DFT results

Calculations on the Zn_Ga–As_N center in wurtzite GaN [#186] (charge -1, atom: As with 3 Ga at 2.24 to 2.25 Å and 1 Zn at 2.26 Å, part of the defect) with HSE06 ΔSCF on r2SCAN geometries (remark: such values missed their lab check) yield a core-level As 3d binding-energy shift (relative to As on Ga's site at charge +2) of -5.93 eV.
Calculations on an As atom (bonded to 1 Ga at 2.45 Å, 1 Al at 2.59 Å and 1 In at 2.67 Å; 2.3 Å from the defect's centre; 0.8 Å into the In0.5Ga0.5As from the interface) at an As dangling bond (backed by one Al, one Ga and one In) with added OH (charge -2; 0.1 Å into the In0.5Ga0.5As from the interface) in a stack of Al2O3 on As-terminated In0.5Ga0.5As(001) with HSE06 ΔSCF (remark: atoms' shifts narrowly missed their lab check; one small model of the interface; the alloy is an ordered stand-in; the passivant doesn't stay bonded at the defect; the defect has rebonded away from its first site) yield a core-level As 3d binding-energy shift (relative to the same atom without the defect) of -1.63 eV.